First-principles data

IrCoSi2 (space group P2_1), (001) facet, t_film = 18.5 Å; HSEsol; work function Φ: 4.61 eV
HfZr2Ti2N5 (space group I4/mmm), (110) facet, t_film = 4.5 Å; DFT-PBE; work function Φ: 2.58 eV
epsilon-iron, (10-10) facet, t_film = 17.0 Å; revPBE (remark: doubtful); work function Φ: 4.41 eV [observed: Fe (Im-3m): work function = 4.81 eV]
TiNbSi4 (space group Amm2), (010) surface, 7.0 Å film; DFT (LDA); work function Φ: 4.79 eV
CuAu-type NaBi, (110) facet, t_film = 4.8 Å; DFT-PBE; work function Φ: 2.56 eV
Ta2Co (space group I4/mcm), (101) facet, t_film = 5.8 Å; DFT-PBE; work function Φ: 4.21 eV
Y2PtZn (space group P4/mmm), (110) facet, t_film = 7.5 Å; DFT (r2SCAN); work function Φ: 3.43 eV
HfZrN2 (space group P4/mmm), (110) facet, t_film = 11.3 Å; DFT-PBEsol; work function Φ: 2.35 eV
T′-La2CuO4 (space group I4/mmm), (100) surface, 9.9 Å film; DFT-PBEsol; work function Φ: 4.33 eV
CoZnAsBr (space group R3m), (11-20) facet, t_film = 5.3 Å; RPBE; work function Φ: 4.62 eV
Ni3Sn3Bi (space group Cm), (010) facet, t_film = 6.1 Å; r2SCAN+rVV10; work function Φ: 4.51 eV
Zr2Ga (space group I4/mcm), (100) facet, t_film = 13.2 Å; optB88-vdW; work function Φ: 2.87 eV
SrAg2Si2 (space group I4/mmm), (100) facet, t_film = 6.6 Å; r2SCAN+D3(BJ); work function Φ: 3.82 eV
PdNiSi2 (space group P21/m), (110) surface, 8.6 Å film; DFT-PBEsol; work function Φ: 4.69 eV
PbBi (space group P4/mmm), (110) facet, t_film = 7.3 Å; DFT-PBE; work function Φ: 3.90 eV
Ga2TeSe, V(Ga)^{0} (next to 1 Ga and 3 Se) in a sheet, 36-site supercell; DFT-PBE (remark: doubtful); work function Φ: 4.97 eV
chromium monoboride, (001) thin film, ~7 Å thick, outermost Cr replaced by W; DFT (LDA) (remark: doubtful); work function Φ: 4.71 eV
Hf3Ge2 (space group P4/mbm), (100) surface, 7.1 Å film; DFT (LDA); work function Φ: 4.19 eV
HfIr3, (111) thin film, ~9 Å thick, outermost Hf replaced by V; DFT (r2SCAN); work function Φ: 5.06 eV
Zr2Rh (space group I4/mcm), (101) facet, t_film = 4.2 Å; DFT-PBEsol; work function Φ: 3.72 eV
InBi (space group P4/nmm), (100) surface, 14.7 Å film; revPBE; work function Φ: 3.93 eV
hcp copper (space group P6_3/mmc), (0001) facet, t_film = 8.3 Å; DFT (r2SCAN); work function Φ: 4.86 eV [observed: Cu (fcc, Fm-3m): work function = 4.65 eV (polycrystal, photoelectric)]
C54 TiGe2 (space group Fddd), (010) surface, 10.8 Å film; DFT-PBE; work function Φ: 4.54 eV
SiSSe (space group P3m1), isolated sheet, 5L; PBEsol+D3(BJ) (remark: doubtful); work function Φ: 5.87 eV
ThCr2Si2-type LaIr2Si2, (100) facet, t_film = 6.2 Å; DFT-PBEsol; work function Φ: 4.20 eV
MgCuAl2 (space group Cmcm), (001) surface, 3.5 Å film; DFT-PBE; work function Φ: 4.19 eV
theta-tantalum nitride, (11-20) facet, t_film = 4.4 Å; WC; work function Φ: 4.21 eV [observed: TaN (phase not stated): work function = 4.3 eV (film, approximate, gate metal)]
CoTi (space group Pm-3m), (110) surface, 8.3 Å film; DFT-PBE (remark: doubtful); work function Φ: 4.06 eV
MgAg2, (001) thin film, approximately 10 Å in thickness, {0001}-oriented in the parent hexagonal frame, mercury in place of the outermost silver; DFT-PBE (remark: doubtful: the cells may differ in a second way, such as a distortion that only some of them made, so their differences needn't come from the stated change); work function Φ: 4.02 eV
zirconium diphosphide (space group Pnma), (010) facet, t_film = 5.2 Å; DFT-PBEsol; work function Φ: 4.19 eV
NbW2 (space group Fmmm), (010) facet, t_film = 11.4 Å; DFT-PBE; work function Φ: 4.64 eV
WMoTe4 (space group Pmn2_1), isolated sheet, 1 layer thick; DFT (r2SCAN); work function Φ: 4.49 eV